Calculated properties

| formula | symmetry | functional | result |
|---|---|---|---|
| Na3Tl3SnO8 | R-3m, no. 166 | r2SCAN | electron mass m* in the basal (ab) plane 0.28 m_0; effective electron mass in the c direction 0.39 m_0 |
| LaMgPd2Ge2 | P-3m1, no. 164 | r2SCAN | Re(ε) at 633 nm -1.2; ε_2 at 633 nm 6.8 |
| CsKSn2Sb2 | P3m1 | r2SCAN+rVV10 | distance to the convex hull 0.0 meV/atom; cohesive energy per atom 2.81 eV atom⁻¹; ρ 4.72 g/cm3; formation energy E_f calculated with spin–orbit coupling (SOC) -0.440 eV atom⁻¹ |
| zinc blödite (Na2Zn(SO4)2·4H2O) | - | r2SCAN | electron DOS effective mass 0.52 m_0; effective density of states in the conduction band at 300 K 9.5e+18 cm^-3; E_CB2 − E_CB1 1.22 eV; hole effective mass m_p* 16 m_0; hole density-of-states effective mass 15 m_0; effective density of states in the valence band at 300 K 1.5e+21 cm^-3 |
| CuNiCr2O8 | C2/m, no. 12 | r2SCAN+U | electric field gradient V_zz at Cu 22.9 ×10²¹ V/m²; η of the EFG at Cu 0.10; Cu NQCC (absolute value) 122 MHz; highest nuclear quadrupole resonance frequency of copper 60.9 MHz; electric field gradient V_zz at Ni 0.46 ×10²¹ V/m²; η of the EFG at Ni 0.78 |
| ZnPtAsO6 | P-31c | r2SCAN | enthalpy of formation -1.05 eV atom⁻¹ |
| AgNi(O2)2 | P-1, no. 2 | r2SCAN+U | DOS(E_F) 0.28 per eV per atom |
| Ca2Pd2ZnGa | Ibam, no. 72 | r2SCAN | free-carrier plasma energy without interband screening 4.42 eV; lowest of the three principal unscreened plasma energies 2.33 eV; first (lowest) plasmon energy 11.11 eV; Q_LSP (−ε′/ε″) at 633 nm 0.78; percentage of solar radiation absorbed by an opaque slab 28 %; visible light transmittance of a 10 nm film 37 % |